Simulation summary

| formula | case | functional | remark | initial-state contribution to the defect-induced C 1s binding-energy shift of an atom 3.1 Å from the defect's center [eV] | mean initial-state C 1s core-electron binding energy shift (ΔCEBE) induced by the defect on 3 atoms lying 3.2 Å from its centre, the lower in value of 2 classes at that radius [eV] | mean defect-induced chemical shift of the carbon 1s binding energy (initial state, 2 atoms, higher-valued of 2 environments at 3.2 Å from the defect centre) [eV] | initial-state contribution to the defect-induced Si 2p binding-energy shift of an atom 3.2 Å from the defect's center [eV] |
|---|---|---|---|---|---|---|---|
| SiO2/4H-SiC(11-20) | C vacancy (charge -2; 6.9 Å into the 4H-SiC from the interface; nearest its centre are Si at 1.2 Å, Si at 1.8 Å and Si at 1.9 Å) in a stack | PBEsol on HSE06 geometries | atoms' shifts narrowly missed their lab check; one small model of the interface | -0.92 | -0.95 | -0.87 | -0.89 |